Simulation summary

Q: What does PBEsol ΔSCF on r2SCAN+rVV10 geometries give for a C atom (in a molecule with no bond to the surface; bonded to O and 2 C) of intact adsorbed acetone on amorphous SiO2 with a surface OH density of 4.1 nm⁻² (coverage 0.69 per nm²) (remark: not checked against measurements; one small patch, and a learned potential made the glass; the surface is metastable, as it has a lower form; at best metastable, as a reacted form is lower; less sure, as electrons probably drifted into a level that the hole pulls down)?
A: The core-level C 1s binding-energy shift (relative to C bonded to O and 2 C in gaseous acetone) is 0.45 eV.

Q: What does r2SCAN on r2SCAN+rVV10 geometries give for intact adsorbed iPrOH on pristine monoclinic HfO2(-111) (coverage 0.76 per nm²)?
A: The adsorption-induced vacuum level shift ΔE_vac (relative to the surface without adsorbate) is -0.54 eV.

Q: What does r2SCAN+rVV10 give for Hf(NEtMe)4 adsorbed on Ru(0001), with a full layer of H in fcc hollows (coverage 0.63 per nm², intact) (remark: at best metastable, as a reacted form is lower in r2SCAN+rVV10)?
A: The deformation energy of the surface is 0.01 eV, the deformation energy of the adsorbate is 0.17 eV, the interaction energy of the strained adsorbate and surface in the distortion/interaction analysis is -1.33 eV and the adsorption energy contribution from nonlocal vdW correlation is -0.99 eV.

Q: What does r2SCAN+rVV10 give for (111)-oriented bixbyite-phase Y2O3 with HCl adsorbed on its previously bare surface at an areal density of 1.5 nm⁻² (1.94 nm² cell)?
A: The shift of the vacuum level from the unmodified surface, relative to the potential deep in the slab is 0.20 eV.

Q: What does RPBE//r2SCAN+rVV10 give for the etch reaction 1/2 Al2O3(s) + 3 Hdmae(g) → Al(dmae)3(g) + 1.5 H2O(g) (dmae = 2-dimethylaminoethoxide) of Al2O3 (bulk) [R-3c] (remark: only r2SCAN+rVV10 has a lab check's verdict)?
A: The overall reaction energy, normalized per atom removed is 0.80 eV.

Q: What does PBEsol on r2SCAN geometries give for Ir on Ni's site in amorphous Ni55W45 (mean over sites) (remark: not checked against measurements; a learned potential made the glass)?
A: The substitution energy relative to bulk Ir and bulk Ni is -0.11 eV.

Q: What does HSE06 (relaxed in HSE06) give for a single N-for-O substitution in a low-density model of amorphous InGaZnO4 at 4.75 g/cm³ (at an O site originally bonded to Ga at 1.88 Å, Zn at 2.01 Å, In at 2.26 Å, In at 2.45 Å) (remark: a learned potential made the glass; not checked against measurements, and a related check on crystals missed; one site in one model)?
A: The effective correlation energy U is -0.71 eV.

Task: estimate the scalar-relativistic r2SCAN result for an isolated pair of neutral Al and Sr atoms (lowest electronic state found).
Answer: gap from the lowest to the next electron configuration found with the atoms 2 Å apart 0.30 eV, gap from the lowest to the next electron configuration found with the atoms 2.2 Å apart 0.71 eV, gap from the lowest to the next electron configuration found with the atoms 2.4 Å apart 1 eV, gap from the lowest to the next electron configuration found with the atoms 2.6 Å apart 0.69 eV and gap from the lowest to the next electron configuration found with the atoms 2.8 Å apart 0.22 eV

Q: What does scalar-relativistic r2SCAN give for an isolated neutral Ru–Cs atom pair (lowest electronic state found, the interaction energy over the bare nuclei's repulsion) (remark: not checked against measurements)?
A: The Coulomb screening factor for atoms 0.35 Å apart is 0.0903, the Coulomb screening factor for atoms 0.4 Å apart is 0.0714, the Coulomb screening factor for atoms 0.45 Å apart is 0.0580, the Coulomb screening factor for atoms 0.5 Å apart is 0.0479, the Coulomb screening factor for atoms 0.6 Å apart is 0.0327 and the Coulomb screening factor for atoms 0.7 Å apart is 0.0220.

Task: estimate the PBEsol result for interstitial Ta in wurtzite GaN [P63mc] (in the lowest form on its migration path) (remark: a rival form or path lies close; not checked against measurements).
Answer: relaxation volume for q = +2, EF at the VBM 22.7 Å^3 and defect relaxation volume in charge state +2 at EF = E_CBM 33.9 Å^3

Q: What does RPBE give for Si [Fd-3m] (in shear on (111) along [11-2], other stresses relaxed)?
A: The true stress in shear at 21% strain is 7.29 GPa, the true stress in shear at 24.5% strain is 7.57 GPa, the true stress in shear at 28% strain is 7.80 GPa, the true stress in shear at 31.5% strain is 7.76 GPa and the true stress in shear at 35% strain is 7.59 GPa.

Task: estimate the HSE06 at r2SCAN's lattice result for Al on Si's site next to C on Si's site in beta-Si3N4 [P63/m] (charge -1, Cs symmetry, local vibrational mode: the highest of 2, in a phonon gap) (remark: its lab check passed, but had no case like this).
Answer: harmonic frequency ω 831 cm-1

Task: estimate the transition-state theory on HSE06-D3(BJ)//r2SCAN+rVV10 result for tricarbonyl(trimethylenemethane)ruthenium adsorbed on a full inhibitor layer of bis(dimethylamino)dimethylsilane (bound by SiMe2(NMe2)2 + H* → SiC4H12N* + C2H7N; 2.0 per nm²) on amorphous TiO2 with 4.1 OH per nm² (1.46 nm² cell, gas at 10 Pa) (remark: not checked against measurements; one patch of a glass that a learned potential made; with estimated vibrations).
Answer: log10(equilibrium coverage) of the molecularly adsorbed species at 250 °C, as a fraction of sites and with reactions neglected -8.0

Task: estimate the scalar-relativistic ωB97M-V result for an isolated neutral Se–Tl atom pair (lowest electronic state found, relative to the separate atoms) (remark: not checked against measurements; lacks spin-orbit coupling, which matters here).
Answer: E_int at R = 1.1 Å 146.7 eV, E_int at R = 1.2 Å 93.40 eV, E_int at R = 1.3 Å 59.91 eV, E_int at R = 1.4 Å 38.36 eV, E_int at R = 1.5 Å 24.20 eV and E_int at R = 1.6 Å 14.79 eV

Task: estimate the HSE06 result for substitutional V at the Mo site in freestanding monolayer 2H-MoS2 under 4% biaxial tensile strain (remark: such sites, shapes and spins missed their lab check).
Answer: N_↑ − N_↓ (q = +1) 0.0 μ_B, minimum V–S distance for defect charge +1 2.37 Å, N_↑ − N_↓ (q = 0) 1 μ_B, minimum V–S distance for defect charge 0 2.40 Å, Bader net charge on vanadium in charge state 0 1.50 e and N_↑ − N_↓ (q = -1) 0.0 μ_B

Task: estimate the LDA result for monoclinic (P21/c) Hf0.5Zr0.5O2 with Sc on 12.5% of the cation sites and Nb on 12.5% of the cation sites (stress-free, one quasi-random Hf12Zr12Sc4Nb4O64 cell) (remark: not checked against measurements).
Answer: mean optical dielectric constant 5.37